First-principles data

| formula | space group | method | result |
|---|---|---|---|
| Rb3TlBi2Se6 | C2/m | r²SCAN+rVV10 | electrons per atom (filled shells, Rb 4p) 6.0; band centre from the valence band top (filled shells, Rb 4p) -10.65 eV; electrons per atom (filled shells, Tl 6s) 1.2; band centre from the valence band top (filled shells, Tl 6s) -5.59 eV; electrons per atom (filled shells, Tl 6p) 1.5; electrons per atom (filled shells, Bi 6s) 2.0 |
| Mg4RhCu | I422 | r2SCAN | resistivity times mean free path along worst axis 40.7 ×10⁻¹⁶ Ω m² |